First-principles data

* SrCdAsI (R-3m), +2% biaxial strain in the (0001) plane: r²SCAN+D3(BJ) (remark: without LO-TO splitting) ω_max(Γ) 178 cm⁻¹
* PdAu₂InSb (P3m1, No. 156), on the lattice of PdNi2InSb: r2SCAN meta-GGA (remark: without LO-TO splitting) ω_max(Γ) 253 cm⁻¹
* HgMn₃STe₃ (Amm2, No. 38): r2SCAN meta-GGA (remark: not the ground state; without LO-TO splitting) ω_max(Γ) 282 cm⁻¹
* LaCu₂BiO₂Se₂ (P4mm, No. 99): HSE06 hybrid DFT (remark: without LO-TO splitting) ω_max(Γ) 442 cm⁻¹
* OsSi₄P₄ (P1, No. 1), -3% uniaxial strain along [010]: r2SCAN meta-GGA (remark: without LO-TO splitting) ω_max(Γ) 544 cm⁻¹
* W₃Cu₂ (I4/mmm, No. 139): DFT (PBEsol) (remark: without LO-TO splitting) ω_max(Γ) 215 cm⁻¹
* BaIn₂PbO₆ (R3̄, No. 148): MACE-MPA-0 (machine-learned potential) (remark: without LO-TO splitting) ω_max(Γ) 489 cm⁻¹
* Mo₃Au₂ (I4/mmm, No. 139), on the lattice of Ta3Au2: r2SCAN meta-GGA (remark: without LO-TO splitting) ω_max(Γ) 254 cm⁻¹
* Zr2Co2Ag (Immm): DFT (PBEsol) (remark: without LO-TO splitting) ω_max(Γ) 280 cm⁻¹
* CaLaSi₂ (Pmc2₁, No. 26): DFT (PBEsol) (remark: without LO-TO splitting) ω_max(Γ) 346 cm⁻¹
* K₂AuH (R3̄m, No. 166): DFT (PBEsol) (remark: doubtful: two programs disagree under PBEsol; without LO-TO splitting) ω_max(Γ) 559 cm⁻¹
* Ba₄PBiO (I4mm, No. 107), +0.75% shear strain between [100] and [001]: DFT (PBEsol) (remark: without LO-TO splitting) ω_max(Γ) 290 cm⁻¹
* Zr₂Cd₃ (P4/nmm, No. 129), on the lattice of Zr2Au3: r2SCAN meta-GGA (remark: without LO-TO splitting) ω_max(Γ) 208 cm⁻¹
* LaBiRuAlO6 (R3), at 3 GPa: r2SCAN meta-GGA (remark: without LO-TO splitting) ω_max(Γ) 736 cm⁻¹
* Ca₃SiO (Imma, No. 74), +2% biaxial strain in the (001) plane, other dimensions held: r2SCAN meta-GGA (remark: without LO-TO splitting) ω_max(Γ) 375 cm⁻¹
* CrSe₂ (R3̄m, No. 166): r²SCAN+rVV10 (remark: without LO-TO splitting) ω_max(Γ) 253 cm⁻¹
* K₂TiNbO₆ (Fm3̄m, No. 225): DFT (PBEsol) (remark: without LO-TO splitting) ω_max(Γ) 825 cm⁻¹
* Mg4SSe3 (Pm-3m), at 6 GPa: DFT (PBEsol) (remark: without LO-TO splitting) ω_max(Γ) 290 cm⁻¹
* V3B4 (Immm), on the lattice of Mo3B4: SevenNet-l3i5 (machine-learned potential) (remark: without LO-TO splitting) ω_max(Γ) 765 cm⁻¹
* ordered GaTe₀.₅S₀.₅ (R3m, No. 160): rev-vdW-DF2 (remark: without LO-TO splitting) ω_max(Γ) 294 cm⁻¹
* YZnGa (P6₃mc, No. 186): r2SCAN meta-GGA (remark: without LO-TO splitting) ω_max(Γ) 216 cm⁻¹
* NaAg2Cl3 (Immm): GAM (remark: without LO-TO splitting) ω_max(Γ) 234 cm⁻¹
* ordered Rb₀.₅Na₀.₅InBr₂ (P2/m, No. 10): r2SCAN meta-GGA (remark: without LO-TO splitting) ω_max(Γ) 119 cm⁻¹
* Sr₂IrSnN₂ (Pmmm, No. 47): DFT (PBEsol) (remark: without LO-TO splitting) ω_max(Γ) 849 cm⁻¹